DFT results

formula	symmetry	system	functional	remark	surface energy [J/m²]
RbNbSBr4(110)	P4/n	-	r²SCAN	may be polar	0.22
tristrontium aluminate(110)	P1	-	r²SCAN	-	1.02
CdZn2O3	Cmc21	(310) surface	r²SCAN+rVV10	-	1.21
TiCo4Be3(113)	P4/mmm	no spin	r²SCAN	-	3.05
C15 YIr2	Fd-3m	(110) surface	r²SCAN	-	2.20
magnesium sulfite(0001)	R-3	-	r²SCAN	-	0.52
BeGeSb2(112)	I-42d	-	r²SCAN	may be polar	0.75
spinel ZnSc2S4(111)	-	-	r²SCAN	-	0.83
calcite-type GaBO3	R-3c	(01-18) surface	r²SCAN+rVV10	-	1.39
Hf2CoSi2(001)	C2/m	-	r²SCAN	-	2.18
CuAl7(110)	Fm-3m	-	r²SCAN	-	1.06
Nb3W(211)	Fm-3m	-	r²SCAN	-	2.84
NdPtAl3(100)	I4mm	-	r²SCAN	-	1.51
luzonite Ga0.75Al0.25As(310)	P-43m	-	r²SCAN+rVV10	-	1.07
BaLa2ZnS5	I4/mcm	(213) surface	r²SCAN+rVV10	-	0.85
ordered Ga0.75Al0.25N(001)	Pm	-	r²SCAN	-	1.89
Tb2Ni2Sn(110)	P4/mbm	no spin	r²SCAN	-	1.33
TmCo6Si4(10-10)	P-6m2	-	r²SCAN	-	2.44
BaPdBi(11-22)	P-6m2	-	r²SCAN	-	0.57
YNiAl5(100)	P4/mmm	no spin	r²SCAN	-	1.46
copper pyroarsenate(021)	C2/c	-	r²SCAN	-	0.62
La2WN3(001)	Immm	-	r²SCAN	-	0.95
Fe7Co2(12-33)	P-3m1	-	r²SCAN	-	2.78
Bi8NiIn3Nb4O28(10-1)	P1	-	r²SCAN	may be polar	0.83
Y3Rh3Ga8(010)	Immm	-	r²SCAN	-	1.42
LaAc4Pt4	C2/m	(101) surface	r²SCAN	-	0.68
LiGa5(10-11)	P6/mmm	-	r²SCAN+rVV10	perhaps lowered by a distortion	0.21
silver indium molybdate(26-1)	C2	-	r²SCAN	-	0.49
beta-NbPt3(100)	-	-	r²SCAN	-	1.98
Ba2ZnAs2(130)	Ibam	-	r²SCAN	-	0.50
CuHg2Te3(100)	Imm2	-	r²SCAN	-	0.26
YAlSe3	P21/c	(100) surface	r²SCAN	-	0.19